Formula & Symmetry & System & Method & Density of states within about 0.4 eV of the Fermi level [states/eV per atom] \\
\hline
InBP₂ & P3m1 & Ge substituting for In (GeIn), 1 out of 9 & r2SCAN & 0.162 \\
Li2MgBi & P4/mmm & - & r²SCAN+rVV10 & 0.216 \\
GeSc₂Se₂Te₂ & R3m & neutral Te vacancy (VTe) (next to 3 Ge), 28-atom simulation cell & rVV10 & 0.288 \\
Si₅C₃Ge₂ & I4̄m2 & In substituting for Si (InSi) (site 3 of 3), doped with 20% indium & r²SCAN+rVV10 & 0.117 \\